Compound, Symmetry, Case, Theory, Remark, Result
gas-phase reaction Al(CH3)ClI → AlCl + CH3I, -, -, r2SCAN+rVV10//PBE0-D3(BJ), the same calculation in ωB97M-V missed its lab check on main-group barriers, "ΔH‡(298 K), single step 374.3 kJ/mol"
a-InGaO (In:Ga = 3:1), -, "O atom (of a hydroxyl; neighbours Ga at 1.86 Å (which has 4 O), In at 2.19 Å (6 O); H at 0.992 Å; 0.99 Å from the defect) at an O vacancy holding two H (charge +2; as one H on metal and a hydroxyl; the missing O was bonded to 1 In and 2 Ga; nearest metals Ga at 1.7 Å, Ga at 2.2 Å, In at 2.4 Å, In at 3.2 Å and Ga at 3.4 Å)", LAK ΔSCF on r2SCAN geometries, "a learned potential made the glass; includes a lasting rearrangement of the glass; without the cell's charged background, about 0.2 eV higher per unit of positive charge", XPS chemical shift ΔEb of the O 1s level relative to its mean in the defect-free film 1.85 eV
amorphous In-Ga-Zn oxide (In:Ga:Zn = 2:1:3), -, "O atom (bonded to 1 In, 1 Ga and 2 Zn; 2.83 Å from the defect) at an O vacancy (charge 0; the missing O was bonded to 1 In, 2 Ga and 1 Zn; nearest metals Ga at 1.5 Å, In at 1.9 Å, Zn at 2.0 Å, Ga at 2.4 Å and In at 3.2 Å)", r2SCAN, not checked against measurements; a learned potential made the glass; with the core hole its sign may differ, "O 1s binding energy shift without final-state effects, relative to the O average in the defect-free film 0.20 eV; initial-state ΔBE(O 1s) vs. the same atom without the defect -0.10 eV"
Ni(CH₂CCH₂)* → Ni* + CH₂CCH₂* step on silicon-terminated NiSi₂(111), -, -, harmonic transition-state theory on rev-vdW-DF2, this method missed its lab check on barriers; the saddle has no imaginary mode on a rigid slab, "lg(k_fwd/s⁻¹) at 200 °C 9.9; lg(k_fwd/s⁻¹) at 300 °C 10.4; lg(k_fwd/s⁻¹) at 400 °C 10.8; log10 of the reverse rate coefficient in s⁻¹ per surface site at 300 °C, for unit coverages of the reacting species 7.9"
Si(001)–SiO₂ interface model 2, -, O atom (bonded to 2 Si at 1.61 to 1.62 Å with an angle of 159°; 3.5 Å from the defect's centre; 0.2 Å into the Si from the interface) at a Si dangling bond (backed by three O) (charge 0; spin moment 1 μB; 2.6 Å into the amorphous SiO2 from the interface) in a stack, PBEsol ΔSCF on HSE06 geometries, atoms' shifts narrowly missed their lab check; one small model of the interface; includes this model's interface dipole, "initial-state contribution to the O 1s core-level shift relative to the mean line position inside defect-free amorphous SiO₂ -0.08 eV; total minus initial-state O 1s BE shift, both measured from the mean line inside the amorphous SiO₂ with the defect absent -1.04 eV"
Σ3 (112)[1-10] symmetric tilt grain boundary in bcc Mo, -, "uniaxial strain along the GB normal at 0 K with no lateral strain, 20-site bicrystal supercell, shortest dimension 2.7 Å, 13 Å between GBs, E_cut = 450 eV, zero strain at the clean bicrystal length, positive in tension", RPBE, -, normal stress under 0% tensile strain 0.1 GPa; normal stress under 3% tensile strain 10.3 GPa; normal stress under 6% tensile strain 18.2 GPa; normal stress under 9% tensile strain 24.1 GPa; normal stress under 12% tensile strain 28.8 GPa; normal stress under 15% tensile strain 32.2 GPa
Cl loss from ScCl₃⁺ to give ScCl₂⁺ in the gas phase, -, -, ωB97M-V//ωB97X-D3(BJ), not checked against measurements, fragmentation energy at 0 K 1.34 eV
Al₃Sc, -, "(112) face, L12 structure, unreconstructed, vicinal to (111), lowest-energy edge termination in PBEsol at midway chemical potentials, whose least coordinated atom is Sc with 7 neighbours, with 0.33 more Sc atoms per period than the crystal and its terraces would have", r2SCAN+rVV10 on rescaled PBEsol geometries, not checked against measurements, work function Φ 3.95 eV
electron-induced dipolar dissociation of gaseous (InI₃)2 to InI₃⁺ + InI₃⁻, -, -, B2GP-PLYP-D3(BJ)//ωB97X-D3(BJ), not checked against measurements, "Eth (thermochemical, 0 K) 8.01 eV"
N-doped monoclinic Hf₀.₅Zr₀.₅O₂ (P21/c) with N on 9.38% of anion sites and charge-compensating vacancies on 4.69% of O sites, -, "σ = 0, single SQS configuration, Hf₁₆Zr₁₆O₅₅N₆", r2SCAN, not checked against measurements; a more distorted form of the stress-free polar phase is lower, total energy difference with respect to the polar Pca2_1 polymorph -74.9 meV per formula unit
reaction Ir(MeCp)(cod)(g) + 14 NH3(g) → Ir(s) + 14 HCN(g) + 47/2 H2(g), -, "cod: 1,5-cyclooctadiene", ωB97M(2) with measured sublimation enthalpies, the same calculation in ωB97M-V missed its lab check, heat of reaction at 298 K (ΔH) 25.47 eV
NiAl, Pm-3m, "free-standing 0.61 nm thick (110) film, 3 atomic layers, with 8.6 H atoms/nm² adsorbed in an ordered layer on the top face", r2SCAN, -, perpendicular offset Δz of H above the highest-lying atom of the film 0.88 Å; minimum distance between adsorbed H and its nearest Ni neighbor 1.70 Å